Computed values

[r2SCAN] Co3Rh3Al2 (space group No. 123), (111) facet: surface energy = 2.39 J/m^2